Simulation summary

compound  space group  system  theory  remark  result
Si44O66 model of amorphous SiOₓ with x = 1.5  -  reaction Si-Si + HF → Si-F + H-Si of one molecule with one Si-Si bond, at one 2.33 Å bond picked as typical, with the attacked Si bonded to 1 O and 3 Si, and the leaving Si to 3 O and 1 Si at angles of 105°, 110° and 115° to the bond  r²SCAN+rVV10  not checked against measurements; the glass is a bond-switching model  energy of the molecule beside the bond before it reacts (relative to the free gas and the empty glass) -0.03 eV
Al(CH3CH(CH3)O)(CH3)2 bound to the Al termination of γ-TiAl(110)  -  -  RPBE//rev-vdW-DF2  the same calculation in rev-vdW-DF2 missed its lab check  adsorption energy (negative if bound) -0.74 eV; formation energy (against Al(s), CH4(g), H2O(g) and H2(g)) 2.55 eV
beta-Ga2O3  C2/m  N on O's site next to a vacancy of Ga, charge +4, at a 4-fold site of Ga and a 4-fold site of O, C1 but nearly Cs symmetry  HSE06 at r²SCAN's lattice  -  mean distance from N to 3 O neighbours (for the defect's N) 1.242 Å
tantalum nitride  P-6m2, No. 187  WC-type structure, in uniaxial strain normal to (10-10), lateral lattice held  PBEsol  -  true tensile stress (at 1.2% tensile strain) 7.75 GPa; true tensile stress (at 3% tensile strain) 18.5 GPa; true tensile stress (at 6% tensile strain) 34.2 GPa; true tensile stress (at 9% tensile strain) 46.6 GPa; true tensile stress (at 12% tensile strain) 56.0 GPa; true tensile stress (at 15% tensile strain) 62.3 GPa
W(110) with its terrace covered by 3.5 Br per nm²  -  etch step *WBr + *Br → WBr2(g) (the W is an adatom, and takes Br from the terrace), 1.13 nm² cell  r²SCAN+rVV10  the open-shell product is less sure  zero-point correction to the reaction energy (to the separated products) -0.03 eV
Ir self-adatom on fcc Ir(311)  -  in a larger cell of 165 sites, ideal cut  r2SCAN  this method missed its lab check; uses lower magnetic states in which it wasn't relaxed  migration barrier (along [0-11]) 1.04 eV; migration barrier (across [0-11]) 1.62 eV
zinc-blende boron nitride  -  Si at an interstitial site, neutral  r²SCAN + T-matrix  not checked against measurements  resonant phonon-scattering frequency 5.4 THz
D022-TiGa3  I4/mmm  -  HSE06  not checked against measurements  product ρλ of resistivity and mean free path (constant mean free path, along a) 14.1 ×10⁻¹⁶ Ω m²; product ρλ of resistivity and mean free path (constant mean free path, along c) 15.2 ×10⁻¹⁶ Ω m²; product ρλ of resistivity and mean free path (constant mean free path, averaged over directions) 14.4 ×10⁻¹⁶ Ω m²
atomic N adsorbed on bare Co(0001)  -  coverage 1.19 per nm²  RPBE  the same calculation in r2SCAN+rVV10 missed its lab check  adsorption energy (negative if bound) -4.89 eV; adsorption energy (against half a free N2 molecule) 0.18 eV
2H-aluminum nitride  -  complex of a vacancy on the N sublattice and a C atom occupying a N lattice site, charge +1, spin 1/2, about Cs symmetry, nucleus: Al with 3 N at 1.90 to 1.92 Å and 1 C at 1.99 Å, 5.98 Å from the atom with the most spin  PBEsol on HSE06 geometries  the isotropic part lacks core polarization  isotropic ²⁷Al hyperfine coupling a 29.9 MHz; axial ²⁷Al hyperfine coupling b (A∥ = a + 2b) 4.08 MHz
free pair of neutral bromine and barium atoms  -  lowest electronic state found, relative to the separate atoms  scalar-relativistic PBE0  not checked against measurements  interaction energy (2.2 Å apart) -1.109 eV; interaction energy (2.4 Å apart) -3.158 eV
the aqueous cleavage of the Si-O bond of Si(OH)3-OSi(OH)3 (a cluster model of SiO2) by HF with H3PO4  -  3 further explicit waters, etchant at 1 mol/L, its parts already together, associative path  LC-ωPBE-D3(BJ)/SMD//B3LYP-D4  this method missed its lab check  Gibbs energy barrier at 25 °C (largest rise from the reactants or any minimum reached first) 61.7 kJ/mol; log10 of the Eyring rate per bond in s⁻¹ (25 °C, 1 mol/L of preassociated etchant) 2.0
pre-reaction adduct of MoCl5 with the OSiH2OSiH2OSiH2OSiH2 ring en route to Mo(OSiH2OSiH2OSiH2OSiH2Cl)Cl4 in the gas phase  -  doublet; second reactant: a molecular model of a siloxane ring of four Si; surface modeled: silica  r²SCAN-D4//ωB97X-D3(BJ)  not checked against measurements  enthalpy at 298 K relative to the separated reactants -28.5 kJ/mol
a-WO3 with 4.1 OH/nm² (W native oxide model)  -  reaction Hf(OtBu)4 → Hf(OtBu)3* + OtBu* (Hf(OtBu)4 = tetrakis(tert-butoxo)hafnium), 1.46 nm² cell  ωB97M-V//r²SCAN+rVV10  r2SCAN+rVV10 missed its lab check on barriers; a higher saddle may lie on the way; one patch of a glass that a learned potential made  activation barrier (from the adsorbed state) 0.20 eV; transition-state energy (relative to the separated reactants) -1.34 eV
O at the (11-21)[1-100] symmetric tilt grain boundary in hcp Ru  -  interstitial, 2.39 solute atoms per nm²  PBEsol + Landauer transport  the same calculation in r2SCAN missed its lab check on pure metals' clean boundaries  specific resistance added to the clean boundary's 0.161 fΩ m²; specific resistance 0.558 fΩ m²; mean electron reflection probability 46.6 %; Landauer conductance per area 0.8337 ×10¹⁵ S/m²
CH3CH2C/Al3Ta(110) (Al-terminated)  -  -  rev-vdW-DF2  -  shortest bond from adsorbate C to surface Al 1.97 Å; shortest bond from adsorbate C to surface Ta 2.23 Å; longest C-C bond length within the adsorbate 1.53 Å; longest C-H bond length within the adsorbate 1.11 Å
In-substituted GaN in the zinc blende structure, with an In cation site fraction of 8.33%  -  stress-free, one quasi-random Ga44In4N48 cell  PBEsol  not checked against measurements  energy relative to the wurtzite phase 11.7 meV per formula unit
Y,F-codoped polar orthorhombic ZrO2 (Pca2₁) with Y on 3.12% of cation sites and F on 1.56% of anion sites  -  stress-free, one quasi-random Zr31YO63F cell, single domain, axis 1 the long one and 3 along the polarization as counted from fluorite  r2SCAN  not checked against measurements  piezoelectric constant e33 -1.43 C/m²; piezoelectric constant e31 -1.88 C/m²; piezoelectric constant e32 -1.85 C/m²; piezoelectric constant e15 -0.30 C/m²; piezoelectric constant e24 0.72 C/m²
N substituting for one Si atom at a depth of 0.6 Å in Si-terminated C54 TiSi2(111)  -  axes a < b < c, N relaxes off the site  RPBE on rescaled rev-vdW-DF2 geometries  the same calculation in rev-vdW-DF2 missed its lab check on pure metals; the clean surface is partly reconstructed; metastable, as a structure with a displaced host atom lies lower; reference state: metastable, as a structure with a displaced host atom lies lower  segregation energy (from the like site 4.4 Å deep, negative if this site is favored) -1.85 eV
amorphous In-Ga-Zn-O (In:Ga:Zn = 1:1:2)  -  hydroxyl's H at interstitial H (charge +1)  HSE06 on r²SCAN geometries  such values missed their lab check, which had only other elements; a learned potential made the glass; some sites include a lasting rearrangement of the glass  size of the quadrupole coupling C_Q of ²H (mean over 23 sites) 0.246 MHz; size of the quadrupole coupling C_Q of ²H (lowest of 23 sites) 0.155 MHz; size of the quadrupole coupling C_Q of ²H (highest of 23 sites) 0.309 MHz; scatter (1σ) of the size of the quadrupole coupling C_Q of ²H (over 23 sites) 0.046 MHz; size of the quadrupole coupling C_Q of ²H (mean over the 4 sites where its O is bonded to 1 Ga and 1 Zn) 0.244 MHz; size of the quadrupole coupling C_Q of ²H (mean over the 5 sites where its O is bonded to 2 In and 1 Zn) 0.247 MHz
gaseous TaI5  -  -  PBE0-D3(BJ)  -  dipole moment 0.00 D; HOMO energy -7.27 eV; calculated HOMO-LUMO gap 3.41 eV; zero-point energy 8.3 kJ/mol; standard entropy at 298 K 478 J/(mol K); harmonic wavenumber of the strongest infrared band 197 cm-1
hydroxylated monoclinic ZrO2(-111), with 4.5 bridging OH per nm²  -  reaction O-H* + MoCl5 → O-MoCl4* + HCl at a full inhibitor layer of butanethiol (bound by BuSH + OH* → C4H9S* + H2O; 3.0 per nm²), 1.33 nm² cell  rev-vdW-DF2//r²SCAN+rVV10  not checked against measurements  reaction energy (from the separated reactants to the separated products) -0.86 eV
titanium nitride  Fm-3m, No. 225  V_Ti–Ar complex, Ar next to 6 N and 12 Ti, including the vacancy's formation, Ar taken from Ar gas, removed Ti referred to the pure element  RPBE on rescaled r²SCAN geometries  not checked against measurements  solution energy (without zero-point energy) 11.19 eV; solution energy (with zero-point energy from r2SCAN) 11.25 eV
gold  Fm-3m, No. 225  As replacing Au at the coherent twin interface with (111) twin plane  RPBE on rescaled r²SCAN geometries (VASP)  not checked against measurements  segregation energy (on the site nearest the fault plane, negative if bound) -0.025 eV
reaction H2* + I* → HI* + H* on Cu(111)  -  -  RPBE//rev-vdW-DF2  probably too high; only an estimate, as no saddle converged  activation barrier from the separately adsorbed reactants 1.27 eV
MoOCl2 adsorbed on Mo(110)  -  -  optB88-vdW//rev-vdW-DF2  the same calculation in rev-vdW-DF2 missed its lab check; some starts fell apart, so it may be short-lived  adsorption energy (negative if bound) -5.03 eV; formation energy (against Mo(s), HCl(g), H2O(g) and H2(g)) -4.26 eV
free-standing (010) slab of monoclinic (P21/c) HfO2 with 6 cation layers  -  with 1 H2O taken up on each face per 26 Å² cell  LDA on r²SCAN+rVV10 geometries  not checked against measurements; sensitive to the arrangement of H  magnitude of the difference between its faces' vacuum levels 0.29 eV
aqueous cleavage of the Ti-N bond of Ti(NH2)3-NHTi(NH2)3 (a cluster model of a nitrogen-rich nitride of Ti) by H2O2 (keeping its O-O bond)  -  3 further explicit waters, etchant at 1 mol/L, a path on which the metal first binds the new group  ωB97M-V/C-PCM//B3LYP-D4  this method missed its lab check; in ωB97M-V/SMD it lies below a neighboring minimum, so is no barrier from that side; includes the metal's uptake of water; the metal may hold too few waters; forms with a further bridge, which can be much lower, were left out  Gibbs energy of the first transition state relative to the separated reactants (Ti-O forms and H transfer, 25 °C) -329.4 kJ/mol
a-InGaZnO4 (cooling rate 270 K/ps)  -  O atom (bonded to 1 In, 1 Ga and 1 Zn; 2.33 Å from the defect) at an O vacancy holding one H (charge +1; as H on metal; the missing O was bonded to 1 Ga and 3 Zn; nearest metals Ga at 1.8 Å, Zn at 2.1 Å, Zn at 2.3 Å, Zn at 2.8 Å and Zn at 2.9 Å)  LAK on r²SCAN geometries  such values missed their lab check; a learned potential made the glass  quadrupole coupling C_Q of ¹⁷O 5.09 MHz
gas-phase dissociative electron attachment e⁻ + SiHMe(OEt)2 → SiMe(OEt)2⁻ + H  -  -  B2GP-PLYP-D3(BJ)//ωB97X-D3(BJ)  not checked against measurements  thermochemical threshold energy at 0 K 2.91 eV
a Si dangling bond (backed by three C) with added H near the interface of SiO2 on the polar faces of 4H-SiC (model 3)  -  0.7 Å into the 4H-SiC from interface 1, the Si face, (0001), of 4H-SiC against SiO2  HISS  one site in one model; a lower structure may be missing; the same calculation in HSE06 missed its lab check  binding energy (positive if bound) relative to a free H atom (charge 0 before and after) 3.94 eV; binding energy (positive if bound) relative to a free H atom (Fermi level at the VBM of 4H-SiC) 2.11 eV; binding energy (positive if bound) relative to a free H atom (Fermi level at mid-gap of 4H-SiC) 3.94 eV; binding energy (positive if bound) relative to a free H atom (Fermi level at the CBM of 4H-SiC) 3.58 eV
free pair of neutral technetium and palladium atoms  -  lowest electronic state found, head-on collision, by centre-of-mass energy  scalar-relativistic LDA  not checked against measurements  distance of closest approach (at 1 eV) 1.767 Å; distance of closest approach (at 3 eV) 1.700 Å; distance of closest approach (at 10 eV) 1.553 Å; distance of closest approach (at 30 eV) 1.362 Å; distance of closest approach (at 100 eV) 1.129 Å; distance of closest approach (at 300 eV) 0.912 Å